First-principles data

Calculations on a Pd₂ThSi₂(114) slab in I4/mmm with GGA-PBEsol yield a surface energy σ of 1.73 J m-2.

With r²SCAN, we obtain for a zincblende BePo(110) slab a surface energy σ of 0.35 J m-2.

With GGA-PBEsol, we obtain for a CdAu₂Ti(331) slab in Fm3̄m a surface energy σ of 1.37 J m-2.

Calculations on a Zn₂Pd₅Pr(001) slab in I4/mmm with GGA-PBEsol yield a surface energy σ of 1.49 J m-2.